Computed values

Ba2LaN2Cl (P-3m1) by r2SCAN+rVV10 → lowest zone-center optical phonon frequency -108 1/cm, highest Γ-point phonon frequency including LO–TO splitting 455 1/cm
ThNCl (P4/nmm, tetragonal), start: r²SCAN by G0W0 from r2SCAN → smallest direct energy gap from single-shot GW with r²SCAN orbitals and eigenvalues 4.55 eV, difference between the direct and fundamental band gaps (G0W0 from r2SCAN) 0.47 eV
IrY<sub>2</sub>Ge<sub>2</sub> (C2/m, monoclinic) by r2SCAN+rVV10 → mass per unit volume 8.35 g/cm³, energy above the convex hull of competing phases -8 meV per atom, cohesive energy (E<sub>coh</sub>) 5.91 eV per atom, DOS at the Fermi level 0.38 per eV per atom
AlZn (R-3m, rhombohedral) by r²SCAN → E<sub>f</sub> 0.02 eV per atom
PtBaC<sub>3</sub> (P6/mmm, hexagonal) by r²SCAN → electron-phonon resistivity at 300 K 6.5 μΩ-cm
Ga<sub>3</sub>Na<sub>3</sub>S<sub>4</sub> (C2/m, monoclinic) by r²SCAN → optical dielectric constant 5.65, lowest zone-center optical phonon frequency -59 1/cm, highest Γ-point phonon frequency including LO–TO splitting 392 1/cm
MgP<sub>2</sub>H<sub>2</sub>F<sub>10</sub> (P-1, triclinic) by r²SCAN → E<sub>f</sub> -2.54 eV per atom
GaAuP<sub>4</sub> (C222<sub>1</sub>, orthorhombic) by HSE06 with spin-orbit coupling → valence-band-edge valley splitting calculated with HSE06 0.000 meV, difference between the minimum direct gap and the fundamental gap (HSE06+SOC) 0.38 eV